First-principles data

- InGaZnO₄ in the amorphous state, O atom (bonded to 1 In and 3 Ga; 3.16 Å from the defect) at an O vacancy (charge 0; the missing O was bonded to 2 In, 1 Ga and 1 Zn; nearest metals In at 1.8 Å, Zn at 1.9 Å, Ga at 2.2 Å, In at 2.7 Å and Zn at 3.2 Å): r2SCAN (remark: such values missed their lab check; a learned potential made the glass) quadrupole coupling C_Q of ¹⁷O -2.88 MHz, field-gradient asymmetry η 0.82
- monoclinic HfO₂, point defect Va_{Hf}, total magnetic moment 0 μB for q = -2 and 1 μB for q = -3, metastable configuration at q = -3: r2SCAN (remark: one charge is never the lowest (negative U); one vibration describes it poorly; from an extrapolated curve; such values missed their lab check) Huang Rhys factor (charge -2, from the geometry of charge -3) 30, Huang Rhys factor (charge -3, from the geometry of charge -2) 130
- gas-phase oxidative addition Rh(C2H4)Cp + CH4 → RhH(C2H4)(CH3)Cp: ωB97M-V//ωB97X-D3(BJ) (remark: this method missed its lab check on transition metals' reaction enthalpies) reaction enthalpy at 298 K -26.0 kJ/mol, Gibbs energy of reaction at 100 °C and 1 bar 28.1 kJ/mol, Gibbs energy of reaction at 200 °C and 1 bar 42.6 kJ/mol, Gibbs energy of reaction at 300 °C and 1 bar 56.8 kJ/mol, Gibbs energy of reaction at 400 °C and 1 bar 70.9 kJ/mol
- orthorhombic Al₂CoY (space group Cmcm), structure optimized with r2SCAN, axes chosen so that b > c > a: r2SCAN + Boltzmann transport with a constant mean free path (remark: this method missed its lab check) ordinary weak-field Hall coefficient at 295 K (negative if electron-like) (field along a) -2.88 ×10⁻¹⁰ m³/C, ordinary weak-field Hall coefficient at 295 K (negative if electron-like) (field along b) 1.33 ×10⁻¹⁰ m³/C, ordinary weak-field Hall coefficient at 295 K (negative if electron-like) (field along c) -1.81 ×10⁻¹⁰ m³/C, ordinary weak-field Hall coefficient at 295 K (negative if electron-like) (averaged over directions) -1.12 ×10⁻¹⁰ m³/C
- triclinic HfO₄Zr (space group P1̄), point defect Au_{Hf}, ordered phase of the alloy: r2SCAN with HSE06 band edges (remark: spin-orbit coupling matters here, and is left out; less sure for a partly filled d or f shell; a charge may not be stable; the host's gap may be too narrow) transition level above valence band (-1/-2) 3.29 eV, transition level below conduction band (-1/-2) 2.09 eV, transition level above valence band (-2/-3) 3.42 eV, transition level below conduction band (-2/-3) 1.96 eV
- gas-phase reaction Ti(MeCp)Br3 → Ti(MeCp)Br2 + Br: a collision-limit estimate on ωB97M(2)//PBE0-D3(BJ) (remark: not checked against measurements) log10 of an upper bound on the high-pressure rate constant in s⁻¹ (200 °C) -16.2, log10 of an upper bound on the high-pressure rate constant in s⁻¹ (300 °C) -10.3, log10 of an upper bound on the high-pressure rate constant in s⁻¹ (400 °C) -6.2
- SiHI adsorbed on the TiSi₂ (131) facet terminated by silicon and titanium (C54 structure, a axis shortest, c axis longest): rev-vdW-DF2 shortest bond from adsorbate Si to surface Si 2.35 Å, shortest bond from adsorbate Si to surface Ti 2.64 Å, shortest bond from adsorbate H to surface Ti 2.13 Å, shortest bond from adsorbate I to surface Ti 2.83 Å, Si-H bond length within the adsorbate 1.60 Å, Si-I bond length within the adsorbate 2.73 Å
- disordered RuO₂ layer on Ru(0001), with 3.8 OH per nm² (a model of ruthenium's native oxide), reaction MoOCl4 → MoOCl3* + Cl*, 1.57 nm² supercell: optB88-vdW//r2SCAN+rVV10 (remark: r2SCAN+rVV10 missed its lab check on barriers; a lower path may exist; a structure isn't fully relaxed; includes a rearrangement of the surface; its electronic state is in doubt; one patch of a glass that a learned potential made) activation barrier (from the adsorbed state) 0.85 eV
- A15 AsV₃, r2SCAN lattice parameters and atomic positions: LAK mean Fermi velocity 2.68 ×10⁵ m/s
- CH₃CHCH₃* → CH₃CCH₃* + H* step on the Al-terminated γ-TiAl(110) slab: harmonic transition-state theory on r2SCAN+rVV10//rev-vdW-DF2 (remark: the same calculation in rev-vdW-DF2 missed its lab check on barriers; the slab's lower magnetic state isn't used) log10 of the forward rate constant in s⁻¹ (200 °C) 2.4, log10 of the forward rate constant in s⁻¹ (300 °C) 4.2, log10 of the forward rate constant in s⁻¹ (400 °C) 5.6, log10 of the backward rate constant in s⁻¹ (300 °C, per site at unit coverages) 5.1
- SiH3(NMe2) adsorbed on Si(111), with one Cl on each top Si atom, adsorbed as the whole molecule, 0.87 per square nanometre: r2SCAN+rVV10 deformation energy of the surface 0.00 eV, deformation energy of the adsorbate 0.00 eV, interaction energy of the deformed adsorbate and surface -0.34 eV, nonlocal dispersion term of the adsorption energy -0.23 eV
- product complex of the vapor-phase ligand redistribution Al(C₂H₅)₃ + BH₃ → AlH(C₂H₅)₂ + BH₂CH₂CH₃, singlet spin state: PBE0-D3(BJ)//ωB97X-D3(BJ) (remark: not checked against measurements) enthalpy at 298 K relative to the separated reactants -183.7 kJ/mol